Ti3Te4 (space group C2/m, monoclinic) was studied in DFT-LDA, where its electronic density of states near the Fermi level (within about 0.2 eV) equals 0.852 states/eV per atom.